Computed values

1. amorphous SiO2 with 4.1 OH per nm², reaction O-H* + Ru(tmm)(CO)3 → O-Ru(CO)3(tmm·H)* (Ru(tmm)(CO)3 = tricarbonyl(trimethylenemethane)ruthenium) at a full inhibitor layer of butyltrihydroxysilane (bound by Si(nBu)(OH)3 + H* → SiC4H11O2* + H2O; 2.8 per nm²), 1.45 nm² cell, gas at 10 Pa: transition-state theory on r²SCAN+rVV10 (remark: not checked against measurements; from a constrained structure, not a true saddle; one patch of a glass that a learned potential made; the slab has a lower form; the true top may be higher; with estimated vibrations) Arrhenius activation energy referenced to the adsorbed state at 250 °C 0.58 eV, log10 of the pre-exponential factor for the reaction from the adsorbed state in s⁻¹ at 250 °C 11.9, log10 k$_{fwd}$ (k$_{fwd}$ in s⁻¹, adsorbed reactant) at 250 °C 6.3, common logarithm of the rate coefficient for the reverse process (per second) at 250 °C 11.1, log10 of the gross forward rate per site in s⁻¹ at 250 °C, not corrected for the reverse reaction -1.5
2. β-Si$_{3}$N$_{4}$(0001) with 6.0 × 10¹⁴ cm⁻² OH and 6.0 × 10¹⁴ cm⁻² NH, reaction O-H* + Ru(tmm)(CO)3 → O-Ru(CO)3(tmm·H)* (Ru(tmm)(CO)3 = tricarbonyl(trimethylenemethane)ruthenium), surface cell area 1.50 nm², p = 10 Pa: transition-state theory on rev-vdW-DF2//r²SCAN+rVV10 (remark: this method missed its lab check on sticking probabilities; a lower path may exist; the slab has a lower form) Arrhenius activation energy referenced to the adsorbed state at 250 °C 1.25 eV, log10 k$_{fwd}$ (k$_{fwd}$ in s⁻¹, adsorbed reactant) at 250 °C 0.6, common logarithm of the rate coefficient for the reverse process (per second) at 250 °C 2.5, log10 of the gross forward rate per site in s⁻¹ at 250 °C, not corrected for the reverse reaction -8.8
3. W(110) + (2×1)-O(3-fold hollow) at θ = 1/2, reaction BuSH → SBu* + H* (by S-H scission, on the surface's metal atoms; BuSH = butanethiol), surface cell area 1.13 nm², p = 10 Pa: transition-state theory on rev-vdW-DF2//r²SCAN+rVV10 (remark: this method missed its lab check on sticking probabilities) Arrhenius activation energy referenced to the adsorbed state at 250 °C 0.26 eV, log10 k$_{fwd}$ (k$_{fwd}$ in s⁻¹, adsorbed reactant) at 250 °C 10.3, common logarithm of the rate coefficient for the reverse process (per second) at 250 °C -1.2, log10 of the reaction probability per impingement at T = 250 °C 0.0
4. bare Ru(0001), reaction BuCHCH2 → C6H11* + H* (by C-H scission; BuCHCH2 = 1-hexene), 1.01 nm² cell, gas at 10 Pa: transition-state theory on r²SCAN+rVV10 (remark: this method missed its lab check on sticking probabilities) Arrhenius activation energy referenced to the adsorbed state at 250 °C 0.15 eV, log10 of the pre-exponential factor for the reaction from the adsorbed state in s⁻¹ at 250 °C 13.3, log10 k$_{fwd}$ (k$_{fwd}$ in s⁻¹, adsorbed reactant) at 250 °C 11.8, common logarithm of the rate coefficient for the reverse process (per second) at 250 °C 6.8, log10 of the reaction probability per impingement at T = 250 °C 0.0